Calculated properties

| Formula | Symmetry | Case | Functional | Remark | Result |
|---|---|---|---|---|---|
| CuCoPtNi | Pmmm | - | PBE | - | N(EF) 1.281 states/eV per atom; avg. Fermi velocity vF 2.636 10⁵ m/s; electron spin polarization in an energy window around EF -61.29 %; highest spin magnetic moment among all atomic sites 1.746 μB |
| rhombohedral As2BGa | R3m, No. 160 | - | PBEsol | - | average volume per atom 18 Å³ per atom |
| trigonal ordered In0.5Ga0.5SbN2 | P3m1, No. 156 | - | PBEsol | - | calculated band-gap energy 0.0 eV |
| rhombohedral ordered AlAs0.75Sb0.25 | R3m, No. 160 | +1.2% biaxial strain in the (10-10) plane | PBEsol | - | electron band mass 0.33 m_0 |
| hexagonal MoPtS2Te2 | P-6m2, No. 187 | - | r2SCAN+rVV10 | - | mean density of states in a window of roughly ±0.2 eV centred on EF 0.528 states/eV per atom |
| PdNi2 | I4/mmm | - | PET-OMat-S (machine-learned potential) | - | average volume per atom 12 Å³ per atom |
| trigonal ordered Hf0.5Zr0.5SSe | P-3m1, No. 164 | +1% biaxial strain in the (0001) plane | PET-OMAD-S+D3(BJ) (machine-learned potential) | without LO-TO splitting | highest optical phonon frequency at Γ 314 cm-1 |
| Pb3Zr2TiO9 | Pm | - | PBEsol | - | average volume per atom 14 Å³ per atom |